Calculated properties

We ran GW (G0W0 from HSE06) on trigonal Al2BP3 (P3m1, #156) (under uniaxial strain of +2% in the [0001] direction) and found that its calculated band gap Eg is 1.93 eV.
We ran HSE06 hybrid DFT on monoclinic MgPb5SSe5 (P2/m, #10) (biaxially strained by +1.5% in the (001) plane) and found that its calculated band gap Eg is 0.82 eV.
When rhombohedral RbCa2O6At (R-3, #148) is calculated with HISS+SOC, the calculated band gap Eg is 4.08 eV.
We ran DFT (PBEsol) on monoclinic Ba6Bi3IBr2 (C2/m, #12) (fixed Sr6Bi3IBr2 cell) and found that its calculated band gap Eg is 0.27 eV.
We ran DFT (PBEsol) on CdHgSe2 (R3m) and found that its calculated band gap Eg is 0.00 eV.
When trigonal TaTi2Si3C6 (P3m1, #156) is calculated with DFT (PBEsol), the calculated band gap Eg is 0.00 eV.
We ran optB86b-vdW+SOC on cubic PtCo3 (Pm-3m, #221) and found that its calculated band gap Eg is 0.00 eV.
When TaVNb2W2C6 (Amm2) is calculated with HSE06 hybrid DFT, the calculated band gap Eg is 0.00 eV.
We ran DFT (PBEsol) on rhombohedral Ga2Al3P2Sb3 (R3m, #160) (under an applied pressure of 6 GPa) and found that its calculated band gap Eg is 0.28 eV.
When trigonal Hf3S3SeTe2 (P31m, #157) (sheared by +2.25% between the [11-20] and [0001] axes) is calculated with rVV10, the calculated band gap Eg is 0.16 eV.
When trigonal InSiTe3 (P-31m, #162) (biaxially strained by +0.8% in the (0001) plane) is calculated with HSE06+D3, the calculated band gap Eg is 1.04 eV.
We ran r2SCAN meta-GGA on orthorhombic AuBiOS (Cmme, #67) and found that its calculated band gap Eg is 0.00 eV.
We ran r²SCAN+D3(BJ) on SeTe2 (P1) (-0.5% biaxial strain in the (001) plane) and found that its calculated band gap Eg is 0.49 eV.
When tetragonal AlInN2 (P-4m2, #115) is calculated with N12, the calculated band gap Eg is 1.29 eV. In experiments on Al0.5In0.5N (alloy, wurtzite, P63mc), the optical gap is 2.56 eV (film, sputtered on sapphire, degenerate n-type 10^20-10^21 cm-3, Burstein-Moss shifted).
When tetragonal CaPtAu2 (P4/mmm, #123) is calculated with r2SCAN meta-GGA, the calculated band gap Eg is 0.00 eV.
When cubic YZrCu2 (Fm-3m, #225) is calculated with rev-vdW-DF2, the calculated band gap Eg is 0.00 eV.
When tetragonal BaPt2Zn2 (I4/mmm, #139) (under an applied pressure of 3 GPa) is calculated with DFT-LDA, the calculated band gap Eg is 0.00 eV.
We ran HSE06 hybrid DFT on Ga2Al3Sb5 (Imm2) and found that its calculated band gap Eg is 1.44 eV.
We ran r²SCAN+SOC on Ti2CuAl3 (Cmmm) and found that its calculated band gap Eg is 0.00 eV.
When orthorhombic Sr2MnO3 (Immm, #71) (under uniaxial strain of +1% in the [010] direction) is calculated with DFT-LDA, the calculated band gap Eg is 0.00 eV.
We ran r2SCAN meta-GGA on FePt2Sb (I4/mmm) and found that its calculated band gap Eg is 0.00 eV.
When monoclinic MgPb2SnSe4 (P2/m, #10) is calculated with vdW-DF3-opt1, the calculated band gap Eg is 0.00 eV.
When orthorhombic In3GaAs2Bi2 (Pmm2, #25) is calculated with DFT (PBEsol), the calculated band gap Eg is 0.00 eV.
When rhombohedral Cu8SF6 (R-3, #148) is calculated with B3LYP+SOC (remark: doubtful: it relaxed to a cell whose proportions differ from the given one's by over 8%), the calculated band gap Eg is 1.90 eV.